Calculated properties

When zinc-blende ZnS (F-43m) (uniaxial [110] strain of +3%) is calculated with DFT (r2SCAN) (remark: doubtful: two programs disagree under PBEsol), the average lattice thermal conductivity of the isotopically pure crystal at 300 K is 33.84 W m-1 K-1.